We ran r2SCAN on Ti0.32Zr0.26W0.24B0.18 amorphous alloy (remark: a learned potential made the glass) and found that its mass density is 8.553 g/cm³, its mean coordination number ⟨r⟩ is 11.9, its mean bond length ⟨d⟩ is 2.855 Å and its formation energy E_f is -0.0120 eV/atom.
We ran r2SCAN on a-SiLaOxNy (Si:La = 75:25, O:N = 33:67) (remark: a learned potential made the glass) and found that its static relative permittivity εr is 13.4.